Calculations on a vacancy of Ga next to a vacancy of O in InGaZnO4 (P2/m) (Ga and Zn ordered in rows, charge 0, spin 1/2, on the O site with 2 Ga and 2 Zn at a mean 1.99 Å, about C1 symmetry, nucleus: O with 2 Ga at 1.88 to 2.17 Å and 2 Zn at 1.99 to 2.00 Å, 2.55 Å from the atom with the most spin) with r2SCAN on HSE06 geometries (remark: in a test radical the isotropic part was over 25% off the all-electron value) yield an a_iso(¹⁷O) of -21.0 MHz and an anisotropic ¹⁷O hyperfine coupling constant b (A∥ = a + 2b) of -14.1 MHz.